MEAM (force field) predicts that L10 CoFe (P4/mmm) has a frequency of the highest optical mode at Γ in the computed cell of 277.8 cm⁻¹.

r²SCAN predicts that CaCoH6Li (#216) ((110) plane strained biaxially by +1%) has a mass per unit volume of 2.388 g/cm^3, a mean nearest-neighbour distance of 1.714 Å, a shortest Ca–neighbor distance in the first coordination shell of 2.378 Å, a longest center-to-vertex distance in the Ca coordination polyhedron of 2.416 Å and a strain component in the direction normal to (110) of -0.712 %.

PBEsol gives Si4W3 (#139) (shear strain of +1.12% between the [110] and [001] directions) a calculated bandgap energy of 0.00 eV.

PBEsol gives CoNiPd (Imm2) a volume of 11.9 Å^3/atom.